First-principles data

According to MS-B86bl, Cu6MgGe [Cmmm] (atomic ordering with Cmmm symmetry) (remark: doubtful: it includes the strain energy of another functional's geometry) has an energy relative to the P4/mmm order of 7.437 meV/atom.
According to BEEF-vdW, Rh4AuMg3 [I41/amd] (remark: doubtful: it includes the strain energy of another functional's geometry) has an energy relative to the P4/mmm order of -9.114 meV/atom.
According to r²SCAN+rVV10, Pt2Ni9Ge [I4/mmm] (56% unlike-species pairs, I4/mmm ordering) (remark: doubtful: it includes the strain energy of another functional's geometry) has an energy relative to the P4/mmm order of 0.780 meV/atom.
According to HSE06, Ti2RuNi2Si5 [I4mm] (I4mm order with 69% unlike pairs) (remark: doubtful: it includes the strain energy of another functional's geometry) has an energy relative to the P4/mmm order of 9.284 meV/atom.
At the LDA level, Sc2AsSb [Imma] (remark: doubtful: it includes the strain energy of another functional's geometry) shows an energy relative to the P4/mmm order of -25.46 meV/atom.
At the SOGGA level, V6MnCo [Cmmm] (atomic ordering with Cmmm symmetry) (remark: doubtful: it includes the strain energy of another functional's geometry) shows an energy relative to the P4/mmm order of 0.026 meV/atom.
At the LAK level, BaMg2LaFe [Imma] (atomic ordering with Imma symmetry) (remark: doubtful: it includes the strain energy of another functional's geometry) shows an energy relative to the P4/mmm order of 74.08 meV/atom.
According to r²SCAN, HfMn2AsP [P4/nmm] (remark: doubtful: the cells may be in different spin or electronic states, so their differences needn't come from the stated change) has an energy relative to the P4/mmm order of -131.7 meV/atom.
At the LDA level, SrLa3Mg4 [Cmmm] (remark: doubtful: it includes the strain energy of another functional's geometry) shows an energy relative to the P4/mmm order of -9.683 meV/atom.
At the HSE06 level, KAcCl4 [Imma] shows an energy relative to the P4/mmm order of 12.08 meV/atom.
At the PBEsol level, Sc4Ru3Pd [I4/mmm] (remark: doubtful) shows an energy relative to the P4/mmm order of 1.021 meV/atom.
According to PET-OMat-S (machine-learned potential), MoTlOF2 [Imma] (atomic ordering with Imma symmetry) (remark: doubtful: it relaxed to a cell whose proportions differ from the given one's by over 8%) has an energy relative to the P4/mmm order of -37.56 meV/atom.